{"formula": "orthorhombic antipolar Hf0.5Zr0.5O2 (space group No. 61, Pbca) containing yttrium on 6.25% of its cation sites and charge-balancing oxygen vacancies on 1.56% of its O sites", "case": "clamped to the polar phase's (001) plane at -1% biaxial strain, in its own lowest orientation, one quasi-random Hf15Zr15Y2O63 cell", "xc": "PBEsol", "remark": "not checked against measurements", "energy relative to the polar o-phase (Pca2_1) film [meV per formula unit]": -14.4}
{"formula": "polar orthorhombic (Pca21) Hf0.5Zr0.5O2 with Al on 6.25% of the cation sites and compensating vacancies on 1.56% of the O sites", "case": "clamped to the polar phase's (111) plane at +2% biaxial strain, in its own lowest orientation, one quasi-random Hf15Zr15Al2O63 cell", "xc": "r2SCAN", "remark": "not checked against measurements", "energy relative to the polar o-phase (Pca2_1) film [meV per formula unit]": 0.0}
{"formula": "P42/nmc-phase ZrO2 whose cation sites are 3.12% Ca and whose O sites are 1.56% vacant, the vacancies compensating the dopant", "case": "clamped to the polar phase's (111) plane at -3% biaxial strain, in its own lowest orientation, one quasi-random Zr31CaO63 cell", "xc": "PBEsol", "remark": "the same calculation in r2SCAN+rVV10 missed its lab check; the tetragonal cell is distorted, and is tetragonal only on average", "energy relative to the polar o-phase (Pca2_1) film [meV per formula unit]": -40.5}
{"formula": "polar orthorhombic (Pca21) Hf0.5Zr0.5O2 with La on 6.25% of the cation sites and compensating vacancies on 1.56% of the O sites", "case": "clamped to the polar phase's (001) plane at -2% biaxial strain, in its own lowest orientation, one quasi-random Hf15Zr15La2O63 cell", "xc": "HSE06 on r²SCAN+rVV10 geometries", "remark": "not checked against measurements", "energy relative to the polar o-phase (Pca2_1) film [meV per formula unit]": -26.9}
{"formula": "P42/nmc-phase ZrO2 whose cation sites are 3.12% Mg and whose O sites are 1.56% vacant, the vacancies compensating the dopant", "case": "clamped to the polar phase's (111) plane at 0% biaxial strain, in its own lowest orientation, one quasi-random Zr31MgO63 cell", "xc": "LDA", "remark": "the same calculation in r2SCAN+rVV10 missed its lab check", "energy relative to the polar o-phase (Pca2_1) film [meV per formula unit]": 0.3}
{"formula": "Hf0.5Zr0.5O2 with the tetragonal P42/nmc structure", "case": "clamped to the polar phase's (111) plane at +1% biaxial strain, in its own lowest orientation, one quasi-random Hf16Zr16O64 cell", "xc": "r2SCAN", "remark": "the same calculation in r2SCAN+rVV10 missed its lab check", "energy relative to the polar o-phase (Pca2_1) film [meV per formula unit]": 53.0}
{"formula": "non-polar orthorhombic (Pbcn) HfO2 with Ba on 3.12% of the cation sites and compensating vacancies on 1.56% of the O sites", "case": "clamped to the polar phase's (001) plane at -1% biaxial strain, in its own lowest orientation, one quasi-random Hf31BaO63 cell", "xc": "r2SCAN", "remark": "not checked against measurements", "energy relative to the polar o-phase (Pca2_1) film [meV per formula unit]": 23.1}
{"formula": "orthorhombic antipolar HfO2 (space group No. 61, Pbca) containing calcium on 3.12% of its cation sites and charge-balancing oxygen vacancies on 1.56% of its O sites", "case": "clamped to the polar phase's (001) plane at +3% biaxial strain, in its own lowest orientation, one quasi-random Hf31CaO63 cell", "xc": "HSE06 on r²SCAN+rVV10 geometries", "remark": "not checked against measurements", "energy relative to the polar o-phase (Pca2_1) film [meV per formula unit]": -22.4}